Task: estimate the r2SCAN result for HfCoGa(11-21) (P-62m, no. 189) (remark: on the HfCo side of (11−21), next to Co, Ga and Hf).
Answer: final-state energy for N2 dissociation onto adjacent sites (r2SCAN) -2.75 eV